Simulation summary

At the DD-PBE0 on r2SCAN+rVV10 geometries level, rutile TiO2 with 2 Al_Ti and 1 V_O per 8-f.u. cell (lowest arrangement found, (101) film strained 50% of the way to the lattice of SnO2, space group P1) (remark: not checked against measurements) shows a theoretical band gap of 3.8 eV.
According to r2SCAN+rVV10, HfO2 in the tetragonal P42/nmc phase with 6.25% silicon substitution on the cation sublattice (clamped to the polar phase's (001) plane at +2% biaxial strain, in its own lowest orientation, one quasi-random Hf30Si2O64 cell) (remark: not checked against measurements; the tetragonal cell is distorted, and is tetragonal only on average) has a theoretical band gap (counting any defect levels) of 5.0 eV.
According to HSE06 on r2SCAN+rVV10 geometries, a (001) SrTiO3/CaHfO3 perovskite SL (1 and 1 cation planes in turn, stress-free, space group Pc) (remark: not checked against measurements) has a theoretical band gap of 4.3 eV.
At the r2SCAN+rVV10 level, monoclinic (P21/c) ZrO2 with Be on 3.12% of the cation sites and compensating vacancies on 1.56% of the O sites (clamped to the polar phase's (001) plane at +2% biaxial strain, in its own lowest orientation, one quasi-random Zr31BeO63 cell) (remark: not checked against measurements) shows a theoretical band gap (counting any defect levels) of 4.0 eV.
At the HSE06 on r2SCAN+rVV10 geometries level, wurtzite AlN with Mg on 4.17% of the cation sites and Ti on 4.17% of the cation sites (stress-free, one quasi-random Al44Mg2Ti2N48 cell, lowest unconstrained path found for polarization reversal in 48 formula units) shows a theoretical band gap (at the transition state) of 4.1 eV.
According to LDA, a 4-layer stack of WS2 in AbA BcB CaC AbA stacking (sites lettered from the bottom, anions in capitals) (remark: not checked against measurements) has a theoretical band gap of 1.0 eV.
According to HSE06, polar orthorhombic (Pca21) ZrO2 with Al on 6.25% of the cation sites, Y on 6.25% of the cation sites and compensating vacancies on 3.12% of the O sites (stress-free, one quasi-random Zr28Al2Y2O62 cell) (remark: not checked against measurements; a more distorted form of the stress-free polar phase is lower) has a theoretical band gap (counting any defect levels) of 5.0 eV.
At the LDA level, Ba-alloyed SrTiO3 perovskite with 1 Ba on the Sr sublattice per 8 formula units (stress-free, space group P1) (remark: not checked against measurements) shows a theoretical band gap of 1.9 eV.
According to HSE06 on r2SCAN+rVV10 geometries, w-GaN:Lu with Lu at 8.33% of cation sites ((0001) film at -2% biaxial strain, one quasi-random Ga44Lu4N48 cell, uniform polarization reversal through the layered hexagonal structure) has a theoretical band gap (at the transition state) of 3.0 eV.
According to LDA, w-Ga0.75Sc0.25N:In with In at 16.7% of cation sites (stress-free, one quasi-random Ga28Sc12In8N48 cell) (remark: the same calculation in HSE06 missed its lab check) has a theoretical band gap (counting any defect levels) of 2.1 eV.
According to HSE06, monoclinic (P21/c) HfO2 with Al on 6.25% and Si on 3.12% of cation sites and compensating vacancies on 1.56% of O sites (stress-free, one quasi-random Hf29Al2SiO63 cell) (remark: not checked against measurements) has a theoretical band gap (counting any defect levels) of 5.8 eV.
According to r2SCAN, w-Al0.67Sc0.33N:Ga with Ga at 16.7% of cation sites ((0001) film at +3% biaxial strain, one quasi-random Al24Sc16Ga8N48 cell) (remark: the same calculation in HSE06 missed its lab check) has a theoretical band gap (counting any defect levels) of 3.0 eV.
At the HSE06 on r2SCAN+rVV10 geometries level, Sb-substituted GaN in the zinc blende structure, with a Sb cation site fraction of 8.33% (stress-free, one quasi-random Ga44Sb4N48 cell) (remark: this method missed its lab check) shows a theoretical band gap (counting any defect levels) of 0.9 eV.
At the HSE06 on r2SCAN+rVV10 geometries level, polar orthorhombic (Pca21) HfO2 with Se on 6.25% of the anion sites (stress-free, Hf32O60Se4 cell, uniform polarization reversal with oxygen crossing the cation planes, through Pbcm) shows a theoretical band gap (at the transition state) of 3.2 eV.
At the r2SCAN+rVV10 level, Si-doped polar orthorhombic (Pca2_1) ZrO2 with Si on 6.25% of the cation sites and uncompensated vacancies on 3.12% of the O sites (stress-free, one quasi-random Zr30Si2O62 cell) (remark: not checked against measurements) shows a theoretical band gap (counting any defect levels) of 1.4 eV.
At the HSE06 on r2SCAN+rVV10 geometries level, α-PbO2-type TiO2 with 2 Al and 2 Ta both substituting for Ti per 8 formula units (lowest arrangement found, stress-free, space group P-1) (remark: not checked against measurements; the α-PbO2-type cell's phonons weren't tested) shows a theoretical band gap of 4.5 eV.
According to HSE06 on r2SCAN+rVV10 geometries, perovskite CaTiO3 with 2 Ca replaced by La and 2 Ti by Sc in a supercell of 8 formula units (one quasi-random cell, stress-free, space group P1) (remark: not checked against measurements) has a theoretical band gap of 3.7 eV.
At the HSE06 on r2SCAN+rVV10 geometries level, Ca-substituted m-phase HfO2 (P21/c) with a Ca cation fraction of 3.12% and a compensating O-vacancy fraction of 1.56% (clamped to the polar phase's (111) plane at -1% biaxial strain, in its own lowest orientation, one quasi-random Hf31CaO63 cell) (remark: not checked against measurements; the monoclinic phase is strongly distorted) shows a theoretical band gap (counting any defect levels) of 5.5 eV.
At the HSE06 on r2SCAN+rVV10 geometries level, wurtzite Al0.83Sc0.17N with compensating vacancies on 4.17% of the cation sites and compensating vacancies on 4.17% of the N sites (stress-free, one quasi-random Al38Sc8N46 cell, lowest unconstrained path found for polarization reversal in 48 formula units) shows a theoretical band gap (at the transition state) of 2.9 eV.
At the LDA level, polar orthorhombic (Pca21) ZrO2 with In on 12.5% of the cation sites and Nb on 12.5% of the cation sites (stress-free, one quasi-random Zr24In4Nb4O64 cell) (remark: not checked against measurements) shows a theoretical band gap (counting any defect levels) of 3.1 eV.
At the HSE06 on r2SCAN+rVV10 geometries level, polar orthorhombic (Pca21) Hf0.5Zr0.5O2 with Gd on 6.25% of the cation sites and Ta on 6.25% of the cation sites (stress-free, one quasi-random Hf14Zr14Gd2Ta2O64 cell, uniform polarization reversal through the tetragonal structure) (remark: 4f levels left out) shows a theoretical band gap (at the transition state) of 5.5 eV.
At the HSE06 on r2SCAN+rVV10 geometries level, the polar Pca2₁ phase of HfO2 with 12.5 cat.% Ce (stress-free, one quasi-random Hf28Ce4O64 cell, uniform polarization reversal through the tetragonal structure) shows a theoretical band gap (at the transition state) of 4.0 eV.
According to PBEsol, antipolar orthorhombic HfO2 (Pbca) with 12.5 cat.% Al, 6.25 cat.% Ce and charge-compensating oxygen vacancies (3.12% of O sites) (stress-free, one quasi-random Hf26Al4Ce2O62 cell) (remark: not checked against measurements) has a theoretical band gap (counting any defect levels) of 1.6 eV.
At the HSE06 on r2SCAN+rVV10 geometries level, monoclinic (P21/c) HfO2 with Y on 6.25% of the cation sites and compensating vacancies on 1.56% of the O sites (clamped to the polar phase's (001) plane at +2% biaxial strain, in its own lowest orientation, one quasi-random Hf30Y2O63 cell) (remark: not checked against measurements) shows a theoretical band gap (counting any defect levels) of 5.1 eV.